First-principles data

When a defect pair of silicon replacing aluminum and hydrogen at an interstitial site (Si_Al–H_i) in theta-Al2O3 (charge +1, spin 1/2, on the Al site with 4 O at a mean 1.77 Å, about C1 symmetry, nucleus: O with 1 Si at 1.66 Å and 2 Al at 1.81 to 1.91 Å, 2.47 Å from the atom with the most spin) is calculated with r2SCAN on HSE06 geometries (remark: this charge is never the stable one; in a test radical the isotropic part was over 25% off the all-electron value), the isotropic ¹⁷O hyperfine coupling a is -43.8 MHz and the axial ¹⁷O hyperfine coupling b (A∥ = a + 2b) is -8.84 MHz.
We ran HISS on a defect pair of titanium replacing hafnium and hydrogen at an interstitial site (Ti_Hf–H_i) in monoclinic HfO2 (P2_1/c, monoclinic) (total spin moment of 1 μB in the 0 charge state and 0 μB in the -1 charge state, with a metastable structure in the 0 charge state) (remark: one charge is never the lowest (negative U); a lower electronic state was found; one vibration describes it poorly; such values missed their lab check) and found that its Huang Rhys factor (charge 0, from the geometry of charge -1) is 37, its effective phonon energy (charge 0, along the 0/-1 configuration coordinate) is 107 meV, its Huang Rhys factor (charge -1, from the geometry of charge 0) is 26 and its effective phonon energy (charge -1, along the 0/-1 configuration coordinate) is 86 meV.
We ran DD-PBE0 + transition-state theory with r2SCAN prefactors on interstitial H in amorphous In-Sb oxide (In:Sb = 5:1) (mean over sites) (remark: a learned potential made the glass; not checked against measurements; only 4 of 12 sites gave a value; a larger cell would probably lower r2SCAN's barrier at most sites) and found that its log10 of the lowest-barrier hop's rate per second (charge -1, from H on metal to a hydroxyl, at 100 °C) is 4.6, its log10 of the lowest-barrier hop's rate per second (charge -1, from H on metal to a hydroxyl, at 250 °C) is 7.0 and its log10 of the lowest-barrier hop's rate per second (charge -1, from H on metal to a hydroxyl, at 400 °C) is 8.4.
When gaseous InH3(py) (name: trihydrido(pyridine)indium) is calculated with G0W0@ωB97X-D3(BJ)//ωB97X-D3(BJ), the binding energy of occupied level 1 (counted from the highest, with levels of like energy grouped) is 9.5 eV.
When the reaction O-H* + Fe(acac)3 → O-Fe(acac)2* + Hacac (first ligand exchange) on low-cristobalite SiO2(101) with 4.9 single silanol groups per square nanometre (1.63 nm² surface cell) is calculated with ωB97M-V//r2SCAN+rVV10 (remark: not checked against measurements), the adsorption energy before reaction (negative if bound) is -1.40 eV, the reaction energy (from the separated reactants to the separated products) is -0.49 eV, the reaction energy (from the separated reactants to the separated products, at the best site found) is -0.80 eV, the reaction energy (from the separated reactants to the adsorbed products, before desorption) is -1.28 eV and the desorption energy of the gaseous product is 0.79 eV.
When the aqueous cleavage of the Si-O bond of Si(OH)2F-OH by HF with HCl (3 further explicit waters, etchant at 1 mol/L, its parts already together, associative path) is calculated with LC-ωPBE-D3(BJ)/SMD//B3LYP-D4 (remark: this method missed its lab check), the Gibbs energy of the reactant complex relative to the separated reactants (25 °C) is 17.6 kJ/mol, the Gibbs energy of the first transition state relative to the separated reactants (Si-F forms and H transfer, 25 °C) is 48.9 kJ/mol, the Gibbs energy of the first intermediate relative to the separated reactants (adduct, 25 °C) is 29.2 kJ/mol, the Gibbs energy of the second intermediate relative to the separated reactants (adduct, 25 °C) is 15.1 kJ/mol, the Gibbs energy of the third transition state relative to the separated reactants (Si-O breaks, 25 °C) is 23.5 kJ/mol and the Gibbs energy of the product complex relative to the separated reactants (25 °C) is -1.1 kJ/mol.
We ran r2SCAN+rVV10 on a surface O atom (bonded to 2 H and Si; donating an H bond to Br, donating an H bond to O; 0.1 Å below the adsorbate-free surface's top heavy atom) beside reacted HBr (split into Br (with no bond to the surface) and H (on O)) on Si(111) with a full monolayer of OH in on-top sites (adsorption density 0.87 nm⁻²) (remark: an idealized termination; other products may be lower) and found that its shortest bond length O-H is 0.99 Å, its longest bond length O-H is 1.08 Å, its bond length O-Si is 1.78 Å, its hydrogen-bond length from H to its acceptor (donated to O) is 1.95 Å and its hydrogen-bond length from H to its acceptor (donated to Br) is 1.86 Å.
We ran LDA on r2SCAN+rVV10 geometries on a shorted capacitor of polar (Pca21) Hf0.5Zr0.5O2 (111) between Pt(111) electrodes (6 cation planes thick, ordered alloy, fcc Pt strained to fit the film, abrupt single-domain model, polarization counted from cubic fluorite, with Ta in place of all the outermost cations and 1/2 O added for each outermost cation at its top interface, polarized away from the top interface) (remark: not checked against measurements; an electrode reconstructed; an electrode reconstructed in the reference capacitor) and found that its shift of the top interface's electron barrier from the stoichiometric interface's is -0.50 eV.
We ran DFT (PBEsol) on Mo on Si's site paired with one Si vacancy in MoSi2 (I4/mmm) (remark: the same calculation in r2SCAN missed its lab check on diffusion in compounds; a lower path may exist; uses lower magnetic states in which it wasn't relaxed) and found that its migration barrier (along c) is 2.96 eV.
When the product complex of the gas-phase protolysis MnCp2 + CH3C(O)OH → Mn(CH3C(O)O)Cp + CpH (sextet) is calculated with ωB97X-D3(BJ), the Mn-C distance (bond that the reaction breaks) is 2.68 Å, the Mn-C Mayer bond order (bond that the reaction breaks) is 0.28, the H-O distance (bond that the reaction breaks) is 2.58 Å, the H-O Mayer bond order (bond that the reaction breaks) is 0.00, the Mn-O distance (bond that the reaction forms) is 2.15 Å and the Mn-O Mayer bond order (bond that the reaction forms) is 0.88.
When the reaction GaCl3(g) + NH2* → NH(GaCl2)* + HCl(g) (exchange with a surface group; the two bonds swap partners) at a surface Ga atom on otherwise unpassivated GaN(10-10) surface (neighbouring N capped by H, 1.32 nm² simulation cell) is calculated with r2SCAN+rVV10, the zero-point correction to the adsorption energy before reaction is 0.09 eV.
We ran LAK on r2SCAN geometries on an O atom (bonded to 1 Ga and 3 Zn; 3.62 Å from the defect) at interstitial H (charge -1; as H on metal; nearest metals Zn at 1.8 Å, Zn at 1.8 Å, Zn at 2.6 Å, Zn at 2.8 Å and Zn at 2.8 Å) in amorphous ternary oxide containing gallium and zinc in a mole ratio of 1 to 5 (remark: such values missed their lab check; a learned potential made the glass; usually not the lowest form at this charge) and found that its quadrupole coupling C_Q of ¹⁷O is -3.14 MHz.
When a recoiling O atom in InGaZnO4 (layered, Ga/Zn-ordered structure, axes b < a < c, bonded to 2 Ga and 2 Zn, 182-atom cell at 0 K, kicked along [1 -0.3 -0.75], 42° from pointing at a bonded neighbour, on a line that passes 0.3 Å from the O atom 2.6 Å ahead) is calculated with r2SCAN molecular dynamics (remark: this method missed its lab check in oxides; may be off, as a trajectory didn't conserve energy well; may depend on the k-points and the cell's size), the threshold displacement energy (for any lasting damage) is 23.7 eV and the threshold displacement energy (for a Frenkel pair, not necessarily of the struck atom) is 23.7 eV.
When the reaction MoOCl4* → MoCl4* + O* on Mo(321) precovered with 7.2 Cl per nm² (1.11 nm² cell) is calculated with r2SCAN+rVV10//rev-vdW-DF2 (remark: the same calculation in rev-vdW-DF2 missed its lab check on clean surfaces' barriers; the layer rearranges into a higher form than its reference, and a lower one may exist; an adsorbed state may be short-lived; it may split as it lands; further bonds break past the saddle), the reverse activation barrier from the separately adsorbed products is 1.62 eV.
When a defect pair of aluminum replacing silicon and a carbon antisite on the silicon site (Al_Si–C_Si) in 3C-SiC (3C polytype, charge -1, Cs symmetry, local vibrational mode: the 3rd highest of 4, in a phonon gap) is calculated with DFT (r2SCAN), the share of the mode's kinetic energy (on a C 1.70 Å from the defect's C, the higher in share of 2 such) is 0.23, the share of the mode's kinetic energy (on a C 1.70 Å from the defect's C, the lower in share of 2 such) is 0.20, the share of the mode's kinetic energy (on a C 1.68 Å from the defect's C) is 0.19 and the share of the mode's kinetic energy (on the defect's C) is 0.14.
When the etch step *SH + *SH → *S + H2S(g) (H2S forming from SH and a neighbouring SH; once the site has reacted with 2 HF) on bare cubic zinc-blende ZnS(110) (1.22 nm² surface cell) is calculated with r2SCAN+rVV10 (remark: not checked against measurements), the desorption energy of the gaseous product is 0.75 eV.
We ran r2SCAN+rVV10 on layered hexagonal (held flat) Al0.67Sc0.33N with Hf on 8.33% of the cation sites and C on 8.33% of the anion sites (stress-free, one quasi-random Al28Sc16Hf4C4N44 cell) and found that its mean Bader charge of Al is 2.50 e, its mean Bader charge of Sc is 1.87 e, its mean Bader charge of Hf is 2.27 e, its mean Bader charge of N is -2.24 e and its mean Bader charge of C is -2.62 e.
When interstitial H in amorphous Sn-Zn oxide (Sn:Zn = 1:2) (mean over O sites bonded to 2 Sn + 2 Zn) is calculated with DFT (r2SCAN) (remark: a learned potential made the glass; not checked against measurements), the energy relative to the average O site (charge +1) is 0.29 eV.
We ran DFT (r2SCAN) on an O atom (bonded to 1 In, 2 Ga and 1 Zn; 2.82 Å from the defect) at interstitial H (charge -1; as H on metal; nearest metals Zn at 1.6 Å, Zn at 1.8 Å, Zn at 2.9 Å, In at 3.3 Å and Ga at 3.5 Å) in amorphous In-Ga-Zn oxide (In:Ga:Zn = 1:2:1) (remark: not checked against measurements; a learned potential made the glass; usually not the lowest form at this charge; includes a lasting rearrangement of the glass; without the cell's charged background, about 0.2 eV higher per unit of positive charge; with the core hole its sign may differ) and found that its initial-state O 1s binding-energy shift (relative to its element's mean in the defect-free film) is 0.46 eV and its initial-state O 1s binding-energy shift (relative to the same atom without the defect) is -0.12 eV.
When magnesium replacing germanium (Mg_Ge) in ordered GeSe0.25S0.75 (P-1, triclinic) (chemically ordered alloy, 2i site, 3 S neighbors, mean bond length 2.44 Å) is calculated with hybrid DFT (HSE06), the distance from the Mg atom to its nearest neighbour, S (charge 0) is 2.45 Å and the displacement of the Mg atom from the lattice site (charge 0) is 0.47 Å.
When a Ga atom (bonded to 4 O; 2.78 Å from the defect) at an O vacancy holding one H (charge +1; as H on metal; the missing O was bonded to 1 In and 2 Ga; nearest metals Ga at 1.6 Å, In at 2.5 Å, Ga at 2.8 Å, Ga at 2.8 Å and In at 3.2 Å) in In-Ga-Zn oxide (amorphous, 2:3:1 metal atomic ratio) is calculated with HSE06 on r2SCAN geometries (remark: such values missed their lab check; a learned potential made the glass; includes a lasting rearrangement of the glass), the quadrupole coupling C_Q of ⁷¹Ga is 18.5 MHz.
We ran DFT (r2SCAN) on an O atom (bonded to 3 In and 1 Zn; 2.86 Å from the defect) at interstitial H (charge -1; as a hydroxyl; nearest metals Zn at 2.5 Å, In at 2.6 Å, In at 2.6 Å, In at 2.7 Å and In at 3.1 Å) in amorphous ternary oxide containing indium and zinc in a mole ratio of 5 to 1 (remark: not checked against measurements; a learned potential made the glass; it may ionize in a larger cell; metals trap two of the electrons, and in HSE06 such forms are almost never as stable as charge +1; includes a lasting rearrangement of the glass; without the cell's charged background, about 0.2 eV higher per unit of positive charge; with the core hole its sign may differ) and found that its initial-state O 1s binding-energy shift (relative to its element's mean in the defect-free film) is -0.16 eV and its initial-state O 1s binding-energy shift (relative to the same atom without the defect) is -0.35 eV.
When silver replacing silicon (Ag_Si) in zincblende Si0.5Ge0.5 (F-43m, cubic) (an ordered alloy, charge -2, spin 1/2, about C1 symmetry, nucleus: Ge with 3 Si at 2.36 to 2.40 Å and 1 Ag at 2.46 Å, 3.93 Å from the atom with the most spin) is calculated with PBEsol on HSE06 geometries, the net spin on the atom (in its Voronoi cell) is 0.082 electrons.
When the reaction Ru(PhEt)(chd)* → Ru(chd)* + PhEt* on Ru(10-15) precovered with 11.8 H per nm² (1.69 nm² cell, PhEt: ethylbenzene, chd: 1,3-cyclohexadiene) is calculated with harmonic transition-state theory on RPBE//rev-vdW-DF2 (remark: an adsorbate's ring lies on the surface, and has nearly left its metal; the barrier may be too high, as the path starts above the reactants' lowest state; may be too fast, as any rise to the separated fragments isn't counted), the log10 of the forward rate constant in s⁻¹ (200 °C) is 9.2, the log10 of the forward rate constant in s⁻¹ (300 °C) is 9.9 and the log10 of the forward rate constant in s⁻¹ (400 °C) is 10.4.
When palladium replacing germanium (Pd_Ge) in quartz-type GeO2 (under the most favourable growth conditions for the dopant, Δμ_Pd = -0.08 eV and Δμ_Ge = -3.08 eV relative to the elemental phases) is calculated with r2SCAN with HSE06 band edges (remark: an unsure finite-size correction; not checked against measurements), the formation energy with Fermi level at valence band top (charge -3) is 17.83 eV and the formation energy with Fermi level at valence band top (charge -4) is 23.11 eV.
When a defect pair of fluorine replacing oxygen and nitrogen replacing oxygen (F_O–N_O) in monoclinic ZrO2 (P2_1/c, monoclinic) (charge -1, spin 1/2, on the O site with 4 Zr at a mean 2.21 Å and the O site with 3 Zr at a mean 2.09 Å, about C1 symmetry, nucleus: Zr with 7 O at 2.05 to 2.30 Å, 3.3 Å from the atom with the most spin) is calculated with PBEsol on HSE06 geometries (remark: hardly checked against measurements for such a metal; the orbital term is left out, and may be large; the isotropic part lacks core polarization), the axial ⁹¹Zr hyperfine coupling b (A∥ = a + 2b) is -2.17 MHz.
We ran DFT (r2SCAN) on Cr on Al's site in wurtzite AlN (P63mc) (net spin 2 μB at charge +1 and 3 μB at charge 0) (remark: such values missed their lab check) and found that its relaxation energy (charge +1, from the geometry of charge 0) is 0.79 eV, its Huang Rhys factor (charge +1, from the geometry of charge 0) is 10, its effective phonon energy (charge +1, along the +1/0 configuration coordinate) is 71 meV, its relaxation energy (charge 0, from the geometry of charge +1) is 0.82 eV, its Huang Rhys factor (charge 0, from the geometry of charge +1) is 11 and its effective phonon energy (charge 0, along the +1/0 configuration coordinate) is 69 meV.
When the reaction CHCHCCHCHC* → CHCCHCHC* + CH* on Pt(111) is calculated with optB88-vdW//rev-vdW-DF2 (remark: not checked against measurements), the reaction energy (each species adsorbed separately) is -0.11 eV.
We ran rev-vdW-DF2 on the reaction CH3CH2CH3* → CH3CHCH3* + H* on Al-terminated Ni2Al3(10-11) and found that its C-H distance in the transition state (breaking bond) is 1.53 Å, its magnitude of the transition state's imaginary frequency (rigid slab) is 1204 cm-1, its net Bader charge on the adsorbate in the transition state is -0.80 e and its zero-point correction to the forward barrier is -0.18 eV.
We ran hybrid DFT (HSE06) on scandium replacing aluminum (Sc_Al) in ordered AlSb0.5As0.5 (P-4m2, tetragonal) (chemically ordered alloy) and found that its only stable charge is 0.00 e.
We ran HSE06 on r2SCAN geometries on InGaZnO4 (R3m) containing 1.4×10²¹ cm⁻³ of Ge_Zn defects (11.1% of Zn sites) (periodically doped crystal, Ga and Zn segregated by layer, neutral dopants in a C_s configuration, cell held at the pristine r2SCAN size and shape, no spin-orbit interaction) (remark: not checked against measurements) and found that its band velocity relative to the undoped band's (corrected for the array's band folding, at the Fermi surface) is 1.09, its spectral weight kept by the unfolded band (at the Fermi surface) is 93 %, its share of the band on Ge (at the Fermi surface) is 2.8 % and its share of the band on the replaced atom before doping (at the Fermi surface) is 1.2 %.
When a defect pair of tantalum replacing hafnium and hydrogen at an interstitial site (Ta_Hf–H_i) in ordered Hf0.5Zr0.5O2 (Pc, monoclinic) (total spin moment of 1 μB in the +1 charge state and 0 μB in the 0 charge state, with a metastable structure in the +1 charge state) is calculated with hybrid DFT (HSE06) (remark: one charge is never the lowest (negative U)), the mass-weighted displacement ΔQ between the charge states (+1/0) is 4.50 amu^½ Å and the largest displacement of an atom between the charge states (+1/0) is 0.89 Å.